According to ωB97M(2)//PBE0-D3(BJ), the gas-phase reaction Cr(iPr-amd)3 → Cr(iPr-amd)2 + iPr-amd (iPr-amd: N,N'-diisopropylacetamidinato) (remark: not checked against measurements) has a bond strength as the dissociation enthalpy at T = 298 K of 318.7 kJ mol⁻¹. At the ωB97M(2)//PBE0-D3(BJ) level, the gas-phase reaction WCl4(OH)2 → WCl4(OH) + OH (remark: not checked against measurements) shows a bond strength as the dissociation enthalpy at T = 298 K of 294.1 kJ mol⁻¹. At the ωB97M(2)//PBE0-D3(BJ) level, the gas-phase reaction Os(PF3)5 → Os(PF3)4 + PF3 (remark: this method missed its lab check) shows a bond strength as the dissociation enthalpy at T = 298 K of 222.7 kJ mol⁻¹. According to r2SCAN-D4//PBE0-D3(BJ), the gas-phase reaction InMe2(NHEt) → InMe2 + NHEt (remark: not checked against measurements) has a bond strength as the dissociation enthalpy at T = 298 K of 264.8 kJ mol⁻¹. According to ωB97M-V//PBE0-D3(BJ), the gas-phase reaction SnH3(NEt2) → SnH3 + NEt2 (remark: not checked against measurements) has a bond strength as the dissociation enthalpy at T = 298 K of 245.2 kJ mol⁻¹, a ΔG (298 K, 1 bar) of 195 kJ mol⁻¹, a ΔG (500 K, 1 bar) of 161 kJ mol⁻¹ and a ΔG (700 K, 1 bar) of 128 kJ mol⁻¹. At the PBE0-D3(BJ) level, the gas-phase reaction SiF3(OSiH3) → SiF2(OSiH3) + F shows a bond strength as the dissociation enthalpy at T = 298 K of 657.2 kJ mol⁻¹ and an entropy change of the reaction at 298 K and 1 bar of 146 J/(mol K). According to PBE0-D3(BJ), the gas-phase reaction Zr(NMe2)4(CO) → Zr(NMe2)4 + CO (remark: not checked against measurements) has a bond strength as the dissociation enthalpy at T = 298 K of 19.5 kJ mol⁻¹ and an entropy change of the reaction at 298 K and 1 bar of 146 J/(mol K). At the ωB97M(2)//PBE0-D3(BJ) level, the gas-phase reaction PtCl → Pt + Cl (remark: not checked against measurements; spin-orbit coupling is treated only roughly; a ground state's spin is unsure; the program warned about an electronic state) shows a bond strength as the dissociation enthalpy at T = 298 K of 293.0 kJ mol⁻¹. At the PBE0-D3(BJ) level, the gas-phase reaction Bi(NMe2) → Bi + NMe2 (remark: not checked against measurements; a ground state's spin is unsure) shows a bond strength as the dissociation enthalpy at T = 298 K of 141.7 kJ mol⁻¹ and an entropy change of the reaction at 298 K and 1 bar of 120 J/(mol K). At the ωB97M(2)//PBE0-D3(BJ) level, the gas-phase reaction Zn(iPr-amd)2 → Zn(iPr-amd) + iPr-amd (iPr-amd: N,N'-diisopropylacetamidinato) (remark: not checked against measurements) shows a bond strength as the dissociation enthalpy at T = 298 K of 384.4 kJ mol⁻¹. At the PBE0-D3(BJ) level, the gas-phase reaction Ga(NH2)2(NMe2) → Ga(NH2)(NMe2) + NH2 (remark: not checked against measurements) shows a bond strength as the dissociation enthalpy at T = 298 K of 360.3 kJ mol⁻¹ and an entropy change of the reaction at 298 K and 1 bar of 164 J/(mol K). At the PBE0-D3(BJ) level, the gas-phase reaction InH2(NMe2) → InH(NMe2) + H (remark: not checked against measurements) shows a bond strength as the dissociation enthalpy at T = 298 K of 290.3 kJ mol⁻¹ and an entropy change of the reaction at 298 K and 1 bar of 124 J/(mol K).